Simulation summary

Formula, Space group, Case, Functional, Calculated minimum direct energy gap [eV]
tetragonal LiNaO4SiSr, I-4, biaxially strained by -1% in the (001) plane, HSE06, 6.823
monoclinic Pt2Se5TeTi, Cm, -, HSE06+D3(BJ), 0.390
MgHgSe2, I-42d, -, DD-r2SCANH, 2.000
trigonal LiO2Tl, P3m1, -, r²SCAN, 1.411
rhombohedral Cl6CsNa2Rh, R-3, lattice parameters set to CsAg2RhCl6 values, r²SCAN, 2.360
MgGa2Se3Te, P1, -, HSE06, 2.571
rhombohedral lanthanum yttrium oxide (LaYO3), R-3, -, DD-RSH-CAM, 7.132
Na2BaSnCl6, R3, on the lattice of Na2SrSnCl6, r²SCAN, 4.116